Ni2PdGe4 (space group R-3m) by DFT (r2SCAN) -> NN Ni–Ge separation 2.37 Å, NN Ni–Pd separation 2.57 Å
K3TaF8 (space group P63mc) by DFT (r2SCAN) -> NN Ta–F separation 1.95 Å, NN K–F separation 2.63 Å
BaLaPd2 (space group P21/m) by DFT (r2SCAN) -> minimum Pd–Pd interatomic distance 2.99 Å, NN La–Pd separation 3.00 Å, NN Ba–Pd separation 3.35 Å
C10H10N2O2S (space group Cc) by r²SCAN+rVV10 -> NN H–N separation 1.04 Å, NN C–H separation 1.08 Å, NN C–O separation 1.21 Å, NN C–N separation 1.32 Å, NN C–S separation 1.74 Å